With MS-B86bl, we obtain for GdPt₂Ge₂ (space group No. 129) a magnetic moment per atom of 1.45 Bohr magnetons per atom.

Calculations on the (010) surface of gadolinium orthotantalate (space group No. 13) (d_slab = 10.9 Å) with HISS yield a magnetic moment per atom of 1.17 Bohr magnetons per atom.

Calculations on the (100) surface of Ti₂Co (space group No. 139) (d_slab = 11.8 Å) with GGA-PBEsol yield a magnetic moment per atom of 0.16 Bohr magnetons per atom.

Calculations on UPtGe (space group No. 44) with r²SCAN yield a magnetic moment per atom of 0.76 Bohr magnetons per atom.

With HSE, we obtain for BiMnSe₃ (space group No. 11) a magnetic moment per atom of 0.76 Bohr magnetons per atom.

With r²SCAN, we obtain for the (110) surface of Fe₅Pt₄Pd (space group No. 123) (d_slab = 7.6 Å) a magnetic moment per atom of 1.81 Bohr magnetons per atom.

With HISS, we obtain for VNbO4 (space group C2/m) a magnetic moment per atom of 0.33 Bohr magnetons per atom.

With HSE, we obtain for the (100) surface of Co₂Pd₂Ni₅ (space group No. 12) (d_slab = 20.5 Å) a magnetic moment per atom of 1.02 Bohr magnetons per atom.

With PBEsol+SOC, we obtain for the (110) surface of Fe₅PtPdNi₃ (space group No. 99) (d_slab = 3.7 Å) a magnetic moment per atom of 1.78 Bohr magnetons per atom.

Calculations on Fe₃InSn₂ (space group No. 65) with GGA-PBEsol (remark: not the ground state) yield a magnetic moment per atom of 0.85 Bohr magnetons per atom.

Calculations on a (100) film of SrMnRhGe₂ (thickness ≈ 8 Å, Cu substituted for the outermost Mn) with HSE yield a magnetic moment per atom of 0.32 Bohr magnetons per atom.

With mTASK, we obtain for the (100) surface of CoNi₂Cu (space group No. 139) (d_slab = 5.2 Å) a magnetic moment per atom of 0.85 Bohr magnetons per atom.